{"compound": "Cu2Sc2Ba3O5S2", "space_group": "I4/mmm", "system": "-1.5% uniaxial strain along [001]", "method": "MACE-MPA-0 (machine-learned potential)", "volume [Å³/atom]": 16.9}
{"compound": "Ag2CaGeCl6", "space_group": "R3", "method": "vdW-DF3-opt2", "formation energy [eV/atom]": -1.28}
{"compound": "ordered In2CS0.5Se0.5", "space_group": "I-4", "method": "HSE06", "volume [Å³/atom]": 21.3}
{"compound": "Ga4Sr2BaO9", "space_group": "R32", "system": "on the lattice of BaSr2In4O9", "method": "PBEsol", "mean distance to the nearest neighbour [Å]": 2.210, "mean distance from the Ga site to its 6 nearest neighbours [Å]": 2.136}
{"compound": "Al2Ir5La", "space_group": "I4/mmm", "method": "PBEsol+SOC", "density of states within about 0.2 eV of the Fermi level [states/eV per atom]": 0.581}
{"compound": "HSbS2", "space_group": "C2/m", "system": "+2.4% biaxial strain in the (010) plane, other dimensions held", "method": "HSE06+D3(BJ)", "remark": "without LO-TO splitting", "highest zone-center phonon [cm-1]": 2630}
{"compound": "KAlTe2", "space_group": "C2", "system": "on the lattice of KAlSe2", "method": "r2SCAN", "lowest optical phonon at the zone centre (negative if imaginary) [cm⁻¹]": 34.49, "mean electronic relative permittivity": 4.715, "long-wavelength refractive index (mean over directions)": 2.171}
{"compound": "PdSrH4", "space_group": "Immm", "system": "+1.5% shear strain between [001] and [100]", "method": "HSE06", "remark": "without LO-TO splitting", "highest zone-center phonon [cm-1]": 1968}
{"compound": "Sc2AsSe", "space_group": "P63/mmc", "method": "PBEsol", "elastic constant C33 [GPa]": 165.9, "elastic constant C44 [GPa]": 77.66, "Poisson's ratio (Hill average)": 0.232, "longitudinal speed of sound in a polycrystal [km/s]": 5.783, "transverse speed of sound in a polycrystal [km/s]": 3.416, "elastic Debye temperature [K]": 415.7}
{"compound": "PdTe2", "space_group": "P-3m1", "system": "-1.5% uniaxial strain along [0001]", "method": "LDA", "density of states within about 0.2 eV of the Fermi level [states/eV per atom]": 0.478, "mean Fermi velocity [10⁵ m/s]": 6.763, "energy relative to the unstrained cell [meV/atom]": 0.981, "uniaxial stress, positive in tension [GPa]": -0.892}
{"compound": "ferroelectric orthorhombic ZrO2", "method": "r2SCAN", "highest zone-centre vibration of the computed cell [cm⁻¹]": 723.8}
{"compound": "AlLaBr6", "space_group": "Fm-3m", "method": "AM05", "remark": "without LO-TO splitting", "highest zone-center phonon [cm-1]": 268}